r2SCAN-D4/SMD//B3LYP-D4 with no outer waters predicts that the aqueous equilibrium [Cu(H2O)4]⁺ + C2H3N4⁻ ⇌ [Cu(C2H4N4)(OH)] + 3 H2O (ligand, in any protonation state: 3-amino-1,2,4-triazole) (remark: the same calculation in ωB97M-V/SMD missed its lab check; the method's mean absolute error on like measurements is 8.8 log units) has a log K for binding at 25 °C of 19.5.
r2SCAN-D4/SMD//B3LYP-D4 gives the aqueous reaction CH3C(O)OOH + SiH2(GeH3)2 → CH3COOH + SiH(OH)(GeH3)2 (undissociated molecules at 1 mol/L in pure water, no explicit solvent) (remark: checked against only a few measurements) a ΔG of reaction (25 °C) of -392.0 kJ mol⁻¹.
r2SCAN-D4//PBE0-D3(BJ) gives the gas-phase reaction NbF5(py) → NbF5 + pyridine (py: pyridine) (remark: not checked against measurements) an enthalpy of bond dissociation at 298 K of 122.8 kJ mol⁻¹.
r2SCAN ΔSCF on r2SCAN+rVV10 geometries gives a surface Ru atom (bonded to 6 Al and 4 Ru, and to Ti of the adsorbate; 0.2 Å below the adsorbate-free surface's top heavy atom) beside intact adsorbed TiCl4 on bare RuAl (110) substrate (1.00 nm⁻² coverage) (remark: its lab check passed, but had no case like this; partly dissociated, with a bond stretched by over 18%; at best metastable, as a reacted form is lower) a ΔEB(Ru 3d5/2) relative to the substrate line of 0.45 eV, an initial-state contribution to the Ru 3d5/2 core-level shift relative to the substrate peak of 0.16 eV and a final-state (screening) contribution to the Ru 3d5/2 binding energy shift from the substrate line of 0.29 eV.
DFT-HSE06 predicts that o-Hf0.5Zr0.5O2 (Pca2₁, polar) (unstressed, disorder represented by a single Hf16Zr16O64 quasirandom cell) (remark: not checked against measurements) has an average ion-clamped dielectric constant ε∞ of 4.56.
PBE0-D3(BJ) gives the gas-phase reaction PMe2(NCO) → PMe2 + NCO (remark: not checked against measurements) an enthalpy of bond dissociation at 298 K of 373.8 kJ mol⁻¹ and a reaction entropy ΔSr (298 K, 1 bar) of 165 J/(mol K).
r2SCAN+rVV10 predicts that the band of the Si-H stretch of SiH2 bonded to C and Cl (2 modes per cell) at the reacting site after the step SiH2Cl2(g) → SiH2Cl* + Cl* (at the two atoms of one dimer (bare Si and bare C)) on otherwise H-terminated Si(001)-2×1 (cell area 2.4 nm²) (remark: the product may have lower forms) has an intensity-weighted ⟨ν̃_harm⟩ of 2177 cm^-1, an anharmonic wavenumber estimated from a Morse potential of 2098 cm^-1 and a harmonic band position after H → D exchange of 1566 cm^-1.
DFT-r2SCAN gives an O atom (bonded to 4 In at 2.12 to 2.27 Å) in amorphous mixed oxide of indium, gallium and zinc in the atomic proportions 4:2:3 (quenched, defect-free, sample ID 4) (remark: such values missed their lab check; a learned potential made the glass) a ¹⁷O NMR quadrupolar coupling parameter C_Q of -3.40 MHz and an electric-field-gradient (EFG) asymmetry η of 0.30.
(RPA+rSE)@PBEsol//r2SCAN+rVV10 predicts that the reaction HF(g) → HF(surface, split or whole) on rearranged F-containing amorphous SiO2 after adsorption of 5.5 HF/nm² (1.45 nm² surface cell) (remark: not checked against measurements; a rebuilt layer, which a real surface needn't reach; one patch of a glass that a learned potential made) has a coverage-averaged reaction energy, 0 → this coverage of -0.74 eV.
DFT-r2SCAN gives RbTe6 in C2/c (r2SCAN structure, axes b < a < c) (remark: without dispersion, so weakly bound layers or chains may lie too far apart) a resistivity × mean free path (constant MFP, based on direction-averaged conductivity) of 40.7 ×10⁻¹⁶ Ω m².
HSE06 (relaxed in HSE06) predicts that the O-site N dopant in a-InGaZnO4 (parent site O, CN = 3: Ga (1.89 Å), Zn (2.02 Å), In (2.18 Å)) (remark: a learned potential made the glass; not checked against measurements, and a related check on crystals missed; one site in one model) has a donor ionization energy (1+/0) of 1.35 eV, a charge-state transition level (0/1-) under the CBM of 0.93 eV, a charge-state transition level (1+/1-) referenced to the VBM of 1.37 eV, a charge-state transition level (1+/0) referenced to the VBM of 1.17 eV and an acceptor ionization energy (0/1-) of 1.58 eV.
PBE0-D3(BJ)/SMD//B3LYP-D4 gives the aqueous cleavage of the Si-Si bond of SiF-Si under the dimer of a nine-atom cage cut from Si(100) and capped with H (a cluster model of silicon) by water (3 additional explicit water molecules, pure water, direct pathway without an adduct) (remark: this method missed its lab check) a ΔG(separated reactants → reactant complex) at 25 °C of 22.6 kJ mol⁻¹, a G(intermediate) − G(separated reactants) at 25 °C (bond broken, new group on the center) of 71.4 kJ mol⁻¹, a Gibbs free energy of TS2 (2 H transfers) relative to the separated reactants at 25 °C of 68.1 kJ mol⁻¹ and a Gibbs free energy of the product complex relative to the separated reactants at 25 °C of -54.3 kJ mol⁻¹.
RPBE + harmonic transition-state theory on rescaled r2SCAN geometries and vibrations gives Cl diffusing interstitially in cubic molybdenum in Im-3m (remark: not checked against measurements; most of the impurity would be trapped at vacancies, so a measured diffusivity would be lower) a log10 of the diffusion coefficient in m²/s at 100 °C of -8.8, a log10 of the diffusion coefficient in m²/s at 400 °C of -8.1, a log10 of the diffusion coefficient in m²/s at 800 °C of -7.7, a diffusion activation energy Q (from the slope of the Arrhenius plot at 400 °C) of 0.12 eV and a log10 of the diffusion pre-exponential factor D0 (m²/s) at 400 °C of -7.1.
detailed balance with unit sticking on rev-vdW-DF2 gives Ru(CH2CHCHCH2)(PhEt) adsorbed on Ru(0001) (PhEt: ethylbenzene) (remark: this method missed its lab check on binding energies) a common logarithm of the desorption rate coefficient k_des in s⁻¹ at 200 °C of -18.1, a common logarithm of the desorption rate coefficient k_des in s⁻¹ at 300 °C of -11.7 and a common logarithm of the desorption rate coefficient k_des in s⁻¹ at 400 °C of -7.2.
PBEsol ΔSCF on r2SCAN+rVV10 geometries predicts that a C atom (bonded to 2 N, and to Al of the surface) of intact adsorbed 1,3-dimethylimidazol-2-ylidene on a-Al2O3 with OH coverage of 7.2 nm⁻² (0.90 nm⁻² coverage) (remark: not checked against measurements; one small patch, and a learned potential made the glass; the surface is metastable, as it has a lower form) has a core-level C 1s binding-energy shift (relative to C bonded to 2 N in gaseous IMe) of 1.18 eV.
DFT-HSE06 gives the Fe_i defect in zinc-blende Si0.5Ge0.5 (ordered alloy, lowest-energy configuration for each charge state) (remark: not checked against measurements) a defect relaxation volume for q = 0 of 2.4 Å3, a biaxial strain coefficient of the formation energy, (001) plane, tensile strain positive, charge state q = 0 of -17 meV/% and a formation energy change per unit tensile strain under [110] uniaxial stress, defect charge 0 of -8 meV/%.
RPBE + transition-state theory with r2SCAN vibrations gives the V_Si defect in tetragonal ditantalum silicide in I4/mcm (remark: the same calculation in r2SCAN missed its lab check on diffusion in compounds; a lower path may exist) a base-10 logarithm of the point-defect diffusivity (cm²/s) at 300 °C for migration within the basal plane of -56.4.
DFT-PBEsol gives the tetragonal polymorph of HfO2 (P42/nmc) with 6.25% of its cation sites taken by La and 3.12% by Mo (unstressed, disorder represented by a single Hf29La2MoO64 quasirandom cell) (remark: the same calculation in r2SCAN+rVV10 missed its lab check; the tetragonal cell is distorted, and is tetragonal only on average) a relative energy with respect to the ferroelectric Pca2_1 phase of 25.4 meV per formula unit.
CCSD(T)//PBE0-D3(BJ) gives the gas-phase reaction AlH2(OMe) → AlH + MeOH (remark: not checked against measurements) an enthalpy of activation at 298 K (one step) of 296.1 kJ mol⁻¹.
r2SCAN+rVV10 predicts that the etch reaction Rh(s) + 2 HCl(g) + 2 CO(g) → RhCl2(CO)2(g) + H2(g) of crystalline Rh in Fm-3m has an overall reaction energy per atom removed of -0.50 eV.
optB88-vdW//r2SCAN+rVV10 predicts that the reaction MoO2Cl2 → MoO2Cl* + Cl* at a full inhibitor layer of pyridine (bound by pyridine → C5H4N* + H*; 3.8 per nm²), less one molecule per cell, on clean TiSi2(001) with the C54 structure (1.57 nm² supercell) (remark: not checked against measurements; other bonds change too; the slab has a lower form) has a reaction energy from the separated reactants to the adsorbed products of -4.63 eV.
BEEF-vdW on rescaled rev-vdW-DF2 geometries predicts that substitutional Ni at the Co site 0.1 Å below the Co/Si-terminated CoSi(100) surface (remark: the same calculation in rev-vdW-DF2 missed its lab check on pure metals; the clean slab may be magnetic) has a substitution energy (Ni taken from ferromagnetic solid Ni, Co returned to ferromagnetic solid Co) of -0.32 eV.
LAK gives Heusler LuNi2Sn in Fm-3m (r2SCAN structure) a mean Fermi velocity vF of 4.22 ×10⁵ m/s.
PBEsol on HSE06 geometries predicts that a vacancy of O in rutile TiO2 in P42/mnm (charge +1, spin 1/2, about Cs symmetry, nucleus: Ti with 6 O at 1.91 to 1.99 Å, 3.51 Å from the atom with the most spin) (remark: not checked against measurements; the defect's images may have set the spin's place; its structure isn't quite that of the measured centre; the sign means little, as η is near 1) has a quadrupole coupling constant eQV_zz/h for titanium-47 of -10.6 MHz.
RPBE on rescaled rev-vdW-DF2 geometries predicts that the Al-terminated Al3Ti(110) slab with Cl substituted at one Al site 4.0 Å below the surface (remark: the same calculation in rev-vdW-DF2 missed its lab check on pure metals) has a substitution energy ΔE_sub (Cl source: HCl gas minus 0.5 H2, Al sink: solid Al) of 2.16 eV.
LAK on r2SCAN geometries gives an O atom (neighbours Ga at 1.84 Å (which has 3 O), In at 2.17 Å (6 O), Zn at 2.19 Å (5 O), In at 2.34 Å (6 O); 3.02 Å from the defect) at an O vacancy (charge +1; the missing O was bonded to 2 Ga and 1 Zn; nearest metals Ga at 1.7 Å, Zn at 2.0 Å, Ga at 2.3 Å, Zn at 3.0 Å and In at 3.1 Å) in amorphous mixed oxide of indium, gallium and zinc in the atomic proportions 2:1:2 (remark: not checked against measurements; a learned potential made the glass; it may ionize in a larger cell; this form is never the stable one in HSE06) an isotropic ¹⁷O hyperfine constant a_iso of -53.5 MHz, a principal ¹⁷O hyperfine coupling constant of smallest magnitude of -42.7 MHz, a principal ¹⁷O hyperfine coupling constant of intermediate magnitude of -42.9 MHz and a principal ¹⁷O hyperfine coupling constant of largest magnitude of -74.9 MHz.
ωB97X-D3(BJ) predicts that the gas-phase addition VOCl3 + SiH4 → VH(SiH3O)Cl3 has a q_Hirshfeld(V) in the product of 0.40 e and a q_Hirshfeld(Si) in the product of 0.43 e.
scalar-relativistic MP2 predicts that an isolated pair of neutral Co and Tl atoms (lowest electronic state found, head-on collision, by centre-of-mass energy) (remark: not checked against measurements; lacks spin-orbit coupling, which matters here; far from CCSD(T), as second order isn't enough) has a distance of closest approach at 1 eV of 1.922 angstrom, a distance of closest approach at 3 eV of 1.817 angstrom and a distance of closest approach at 10 eV of 1.628 angstrom.
r2SCAN+rVV10 gives the etch step *PtF3 + *F → PtF4(g) (the Pt is an adatom, and takes F from the terrace) on Pt(111) with a terrace F coverage of 8.4 nm⁻² (1.07 nm² surface cell) (remark: not checked against measurements; a higher saddle may lie on the way; its electronic state is in doubt) an activation energy barrier of 0.58 eV.
DFT-r2SCAN gives Ni at the Ru(0001)/β-Si3N4(0001) coincidence interface (solute on an Ru site 1.2 Å from the interface, one per 1.58 nm², 25:3 cell match, 30° rotation, Si3N4 strain 2.6% and 2.6%) (remark: not checked against measurements; an idealized interface, with no sites tried inside the Si3N4) an E_seg relative to a substitutional site in bulk Ru (negative if bound) of -0.92 eV.
rev-vdW-DF2 predicts that the band of the bend of OH bonded to two Hf (mixed with the W-O stretch of O bonded to W; the highest in wavenumber of 4 such; one mode per cell) at the reacting site after the step O-H* + WF6 → O-WF5* + HF on hydroxylated m-HfO2(-111) (2.3 terminal OH and 2.3 μ-OH per nm²) (cell area 1.3 nm²) (remark: such values missed their lab check in r2SCAN+rVV10; the product may have lower forms) has a harmonic frequency ω of 999 cm^-1.
HSE06 on r2SCAN geometries gives an O atom (bonded to 2 In and 2 Zn; 2.62 Å from the defect) at an O vacancy holding one H (charge +1; as H on metal; the missing O was bonded to 1 In, 1 Ga and 2 Zn; nearest metals In at 1.9 Å, Zn at 2.0 Å, Zn at 2.1 Å, Ga at 2.2 Å and Ga at 3.6 Å) in amorphous mixed oxide of indium, gallium and zinc in the atomic proportions 2:1:1 (remark: such values missed their lab check; a learned potential made the glass) a ¹⁷O NMR quadrupolar coupling parameter C_Q of -2.60 MHz.